Calculated properties

Formula	Space group	System	Method	Remark	Result
bare (010) face of beta-Ga<sub>2</sub>O<sub>3</sub>	-	surface Ga atom (bonded to 5 O; 1.7 Å below the adsorbate-free surface's top heavy atom) beside reacted GaMe3 (split into C2H6Ga (on O) and CH3 (on Ga)), 0.73 nm⁻² coverage	PBEsol ΔSCF on r²SCAN+rVV10 geometries	its lab check passed, but had no case like this; the surface is metastable, as it has a lower form; other products may be lower	gallium 2p3/2 core-electron binding energy shift (ΔCEBE) from the same level in the substrate 0.32 eV
(100) facet of LiF	-	ligand transfer F* + In(CH3)3 → CH3* + InF(CH3)2, which hands CH3 to a top Li atom (originally bonded to 5 F), periodic surface cell, 1.18 nm² in area	r²SCAN+rVV10	this method missed its lab check on barriers; a higher saddle may lie on the way; no saddle was found; the ligand ends on another atom	E<sub>a</sub>,overall (largest rise from any state to a later one, incl. desorption) 3.06 eV
ion-pair production in the gas phase (e + WOCl<sub>4</sub>(OH<sub>2</sub>) → WCl<sub>4</sub>(OH<sub>2</sub>)⁺ + O⁻ + e)	-	-	CCSD(T)//ωB97X-D3(BJ)	not checked against measurements; some of this molecule's thresholds have a large triples correction	reaction threshold energy from thermochemistry at 0 K 12.44 eV
reaction [Ce(C<sub>2</sub>H<sub>6</sub>O<sub>7</sub>P<sub>2</sub>)(OH)(H<sub>2</sub>O)<sub>5</sub>]⁺ ⇌ [Ce(C<sub>2</sub>H<sub>5</sub>O<sub>7</sub>P<sub>2</sub>)(OH)(H<sub>2</sub>O)<sub>4</sub>] + H<sub>2</sub>O + H⁺ in aqueous solution	-	ligand, in any protonation state: 1-hydroxyethane-1,1-diphosphonate	r²SCAN-D4/SMD//B3LYP-D4 with no outer waters and a literature proton hydration energy	the same calculation in ωB97M-V/SMD missed its lab check; the method's mean absolute error on like measurements is 4.0 log units	pKa (25 °C) 1.6
the reaction SiN(CH3)2* → N(CH3)2* + Si* on Ru/Si-terminated CsCl-type RuSi(110) precovered with 6.2 C per nm²	-	0.97 nm² cell	optB88-vdW//rev-vdW-DF2	not checked against measurements; the surface itself rearranges; the layer rearranges into a higher form than its reference, and a lower one may exist; an adsorbed state may be short-lived; may include a further rebuilding of the surface	reaction energy for separately adsorbed reactants and products -0.84 eV
TaC	#225	Bi-for-C substitution	optB86b-vdW on r²SCAN geometries	not checked against measurements; may not be converged with the cell's size	solution energy of Bi relative to bulk Bi and diamond 10.22 eV
monoclinic ZrO2	P21/c	Tc on Zr's site, charge -1, spin 1, about C1 symmetry, nucleus: Zr with 7 O at 2.06 to 2.28 Å, 3.34 Å from the atom with the most spin	DD-PBE0 on HSE06 geometries	hardly checked against measurements for such a metal; the isotropic part lacks core polarization	axial hyperfine parameter b of ⁹¹Zr (defined by A∥ = a + 2b) -0.47 MHz
alpha-Al<sub>2</sub>O<sub>3</sub>	#167	Ga–Cl complex (Ga<sub>Al</sub>–Cl<sub>O</sub>), most stable configuration of each charge state	HSE06	not checked against measurements	V<sub>rel</sub> (q = -1, E<sub>F</sub> = VBM) 24.8 Å³; V<sub>rel</sub> (q = -1, E<sub>F</sub> = CBM) 16.6 Å³; sensitivity of the defect formation energy to biaxial tensile strain in the (001) plane, charge state -1, electron chemical potential at the VBM -808 meV/%; strain sensitivity of the defect formation energy under [100] uniaxial tensile stress, signed minimum over orientations (q = -1, Fermi level at VBM) -316 meV/%; max ∂E<sub>form</sub>/∂ε for [100] uniaxial stress, tension positive, maximum taken over orientations, charge state q = -1, ε<sub>F</sub> = VBM -249 meV/%
a-InGaZnO (In:Ga:Zn = 1:3:6)	-	Ga atom (neighbours O at 1.86, 1.88, 1.93 and 2.17 Å; H at 1.63 Å; nearest metal Zn at 2.89 Å; 1.63 Å from the defect) at an O vacancy holding one H (charge -1; as H on metal; the missing O was bonded to 1 In, 1 Ga and 2 Zn; nearest metals Zn at 1.6 Å, Zn at 1.8 Å, Ga at 2.2 Å, In at 2.3 Å and Zn at 2.6 Å)	HSE06 on r²SCAN geometries	such values missed their lab check; a learned potential made the glass; it may ionize in a larger cell; metals trap two of the electrons, and in HSE06 such forms are almost never as stable as charge +1	NQCC C_Q for Ga-71 -12.3 MHz; EFG asymmetry parameter η 0.62
a shorted capacitor of wurtzite AlN (0001) between Pd(001) electrodes	-	8 cation planes thick, fcc Pd strained to fit the film, abrupt single-domain model, at the interface that the polarization points away from	r²SCAN+rVV10	not checked against measurements	vertical distance between the outermost film cations and the electrode's surface plane 2.52 angstrom; interface-plane rumpling on the electrode side 0.08 angstrom; areal Bader charge density of the nearer half of the electrode 1.64 e/nm²; mean QTAIM charge of the outermost N atoms in the film -1.99 e; Δz<sub>max</sub> of the film's N beyond its outermost cations 0.59 angstrom
reaction Ni(CH2CHCH2)(Cp)* → Ni(cyclo[CCHCHCHCH])(CH2CHCH2)* + H* on Ni-terminated δ-Ni2Si(100) (axes b < a < c) precovered with 22.9 Ni per nm²	-	slab area 1.05 × 10⁻¹⁴ cm² per cell	harmonic transition-state theory on optB88-vdW//rev-vdW-DF2	the same calculation in rev-vdW-DF2 missed its lab check on clean surfaces' barriers; an adsorbate's ring lies on the surface, and has nearly left its metal; an adsorbed state may be short-lived; the program warned about an electronic state; may be too fast, as any rise to the separated fragments isn't counted	200 °C forward rate constant, log10(k/s⁻¹) 5.5; 300 °C forward rate constant, log10(k/s⁻¹) 6.8; 400 °C forward rate constant, log10(k/s⁻¹) 7.7
PF* → F* + P* step on Ni–Si-terminated NiSi(010), lattice setting b < a < c	-	-	optB88-vdW//rev-vdW-DF2	the same calculation in rev-vdW-DF2 missed its lab check	forward activation barrier from the adsorbed reactant 0.65 eV